Computed values

DFT-r2SCAN gives SrCu2 (C2/m, no. 12) an average Bader volume of Sr of 20.8 Å^3 and an average Bader volume of Cu of 21.9 Å^3.
r2SCAN with spin–orbit coupling predicts that La5Si2BO13 (Pm, no. 6) has a hole-band spin splitting of 0.00 meV and a spin splitting Δ_CB of 0.00 meV.
r2SCAN+rVV10 gives RbAgAuCl6 (P1, no. 1) a CBM effective mass of 6.80 m_e.
DFT-r2SCAN predicts that Ca7NbSi4O17F (Pc, no. 7) has a mean Bader charge on calcium atoms of 1.64 e, a mean Bader charge on niobium atoms of 2.87 e, a mean Bader charge on silicon atoms of 3.31 e, a mean Bader charge on oxygen atoms of -1.57 e and a mean Bader charge on fluorine atoms of -0.86 e.